First-principles data

LiMnO4·3H2O [P63mc, no. 186] by r2SCAN+rVV10 => magnetization M 0.00 μB/atom